PBE+D3(BJ) gives BiSbCl$_{8}$ (Immm) (remark: doubtful: the cell and its end members may not have kept one structure) a formation energy referenced to the Cmmm phases of SbCl$_{4}$ and BiCl$_{4}$ of -15.19 meV atom⁻¹.
GGA-PBE gives Au (I4/mmm) a calculated band gap of 0.0 eV. In the lab, Au (phase not stated) shows a band gap of 0 eV (a metal, no gap).
GGA-PBE gives a neutral Mo vacancy in TiMo2CrB4 (Amm2) (24-atom cell) an electronic DOS in a window of about ±0.4 eV centered on the Fermi energy of 0.468 states/eV per atom.
GGA-PBEsol gives Mg$_{6}$LuSc (P$\bar{6}$m2) a lattice parameter along the a axis of 6.469 Å and a cell parameter along the c axis of 5.095 Å.
PET-MAD-S 1.6+D3(BJ) (machine-learned potential) gives a neutral tellurium-site vacancy (site 1 of 6) in Cd$_{5}$HgTe$_{6}$ (P3m1) (36-atom cell, chemical potentials of the pure elements) an energy of formation of 1.7 eV.
GGA-PBEsol predicts that the (110) surface of Na4H3F (P4/mmm) (7.1 Å film) has a slab thickness d between the centres of the outermost atoms of 4.833 Å and a smallest interatomic separation of 2.316 Å.
GGA-PBE gives a cesium substitutional on rubidium in RbBi$_{2}$ (Fd$\bar{3}$m) (1 out of 8) (remark: doubtful) an electronic DOS in a window of about ±0.4 eV centered on the Fermi energy of 0.454 states/eV per atom.
GGA-PBE gives a sheet of WMoSeSTe2 a hole conductivity effective mass (directional harmonic mean) of 3.287 m_0 and an enthalpy of mixing from the two-dimensional end members WMoS$_{2}$Te$_{2}$ and WMoSe$_{2}$Te$_{2}$ of the same structure type of -2.774 meV atom⁻¹.
GGA-PBEsol gives the (010) surface of CdZnSe2 (Cm) (8.3 Å film) a CBM depth below vacuum of 4.1 eV.
DFT-LDA predicts that FeNiB (Ima2) has an electronic DOS in a window of about ±0.2 eV centered on the Fermi energy of 0.774 states/eV per atom, a spin polarization P close to the Fermi level of -40.60 % and a maximum spin magnetic moment on a single atom of 2.046 Bohr magnetons.
GGA-PBE gives α-cristobalite SiO$_{2}$ (P4$_{1}$2$_{1}$2) (remark: doubtful: it includes the strain energy of another functional's geometry) an E$_{form}$ of -2.8 eV per atom. When it is measured, the formation enthalpy is -907.6 kJ/mol (α-cristobalite, 298.15 K).
GGA-PBEsol predicts that Al3Ga3P2As3Sb (Cm) has a cell volume per atom of 23 Å^3/atom.
GGA-PBEsol gives a mercury substitutional on aluminum in InAlPAs (Pmm2) (1 out of 8) a calculated max. energy gap near E$_{F}$ of 0.877 eV and a calculated HOMO-LUMO energy gap ΔE$_{HL}$ of 0.000 eV.
GGA-PBEsol gives a (100)-oriented surface of CaBe2Ge2-type LaNi$_{2}$As$_{2}$ (d$_{slab}$ = 6.3 Å) an electronic DOS in a window of about ±0.2 eV centered on the Fermi energy of 0.632 states/eV per atom.
AM05 predicts that a neutral antimony-site vacancy (site 3 of 5) in ordered In$_{0.2}$Al$_{0.8}$Sb (P1) (periodic cell with 30 atoms) (remark: doubtful: the moment doesn't fit the electron count, so bands are partly filled on this k-mesh) has a calculated HOMO-LUMO energy gap ΔE$_{HL}$ of 0.000 eV.
PBE+D3(BJ) gives a neutral platinum-site vacancy in Sn$_{2}$PtS$_{6}$ (P$\bar{3}$m1) (36-atom cell, chemical potentials of the pure elements) an energy of formation of 3.8 eV.
PBE+D3(BJ) predicts that Ti substituting for Sb (3-fold site) in Sb2SSeI2 (P21/m) (1 in 8) has a lattice parameter along the a axis of 8.564 Å, a unit cell dimension b of 4.055 Å, a cell parameter along the c axis of 10.34 Å, a ⟨d$_{NN}$⟩ (dopant site, 3-fold coordination) of 2.401 Å and a relative change in volume per atom of 0.307 %.
PBEsol+D3(BJ) predicts that a neutral selenium-site vacancy (site 2 of 2) in Hg$_{6}$SSe$_{2}$Te$_{3}$ (P3m1) (periodic cell with 36 atoms) has a calculated HOMO-LUMO energy gap ΔE$_{HL}$ of 0.000 eV.
DFT-LDA gives an indium substitutional on germanium (site 3 of 3) in ordered Sn$_{0.25}$Ge$_{0.375}$Si$_{0.375}$ (P3m1) (1 out of 12) (remark: doubtful) a total magnetic moment per cell of 0.261 Bohr magnetons and a maximum spin magnetic moment on a single atom of 0.045 Bohr magnetons.
GGA-PBE predicts that ScInAl$_{2}$O$_{6}$ (R3) has a formation energy referenced to the R3c phases of InAlO$_{3}$ and ScAlO$_{3}$ of 5.266 meV atom⁻¹.
GGA-PBE gives CsCl-type ScRu an electronic DOS in a window of about ±0.2 eV centered on the Fermi energy of 0.873 states/eV per atom and a mean magnitude of the group velocity on the Fermi surface of 5.414 10⁵ m/s.
DFT-LDA predicts that AlB$_{5}$N$_{6}$ (Cm) (remark: doubtful: it includes the strain energy of another functional's geometry) has an E$_{form}$ of -1.3 eV per atom.
HSE03 gives a (0001)-oriented surface of MoSnSi (P3$_{2}$12) (d$_{slab}$ = 11.7 Å) a calculated band gap of 0.0 eV.
GGA-PBEsol gives a slab cut parallel to the (101) plane of Hf$_{2}$Ge (t ≈ 8 Å, outermost Hf atoms replaced with Li) a work function Φ of 3.8 eV.
r²SCAN0 predicts that a (101)-oriented surface of SrCu$_{2}$S$_{2}$ (I4/mmm) (d$_{slab}$ = 10.7 Å) has an ionization potential (IP) of 5.6 eV.
GGA-PBEsol predicts that a neutral Ba vacancy in matlockite-type BaFBr (P4/nmm) (24-atom cell, from the pure elements) has an energy of formation of 10.1 eV.
Tersoff (force field) predicts that CSi$_{3}$ (R3m) has a cell volume per atom of 14 Å^3/atom.
GFN1-xTB (tight binding) gives a vanadium substitutional on molybdenum (site 3 of 3) in WMo$_{3}$S$_{7}$Te (P3m1) (1 out of 9) a calculated HOMO-LUMO energy gap ΔE$_{HL}$ of 0.000 eV.
SevenNet-0 (machine-learned potential) gives Pb$_{2}$ZrTiO$_{6}$ (Imm2) an ω$_{max}$(Γ) of the simulation cell of 760.4 cm^-1 and a formation energy referenced to the Amm2 phases of PbZrO$_{3}$ and PbTiO$_{3}$ of 6.898 meV atom⁻¹.
GGA-PBE gives the (110) surface of MoPAs (Cmc21) (12.4 Å film) a surface energy of 1.6 J m-2.
GGA-PBEsol gives a neutral Ge-on-Si antisite (site 3 of 3) in Si5C3Ge2 (Cm) (30-atom cell) an electronic DOS in a window of about ±0.4 eV centered on the Fermi energy of 0.157 states/eV per atom.
GGA-PBE predicts that a (010)-oriented surface of NbVO$_{5}$ (Cm) (d$_{slab}$ = 5.5 Å) has an ionization potential (IP) of 6.3 eV.